First-principles data

elemental silicon, Nb interstitial defect (Nb_i), charge +1, spin 1, about C3v symmetry, nucleus: Nb with 10 Si at 2.44 to 2.81 Å, part of the defect and with the most spin by DD-PBE0 on HSE06 geometries (remark: transition-metal guests' couplings missed their lab check; sensitive to the k-mesh; much of the isotropic part may be the PAW potential's error; the PAW potential put a test molecule's isotropic part far off; the orbital term is left out, and may be large) → ⁹³Nb isotropic hyperfine coupling constant -44.4 MHz